Calculations on Mg₂GeSiN₄ (space group Pc) (start: r²SCAN) with G0W0 from r2SCAN yield an Eg,dir − Eg (G0W0 on r2SCAN) of 0.21 eV.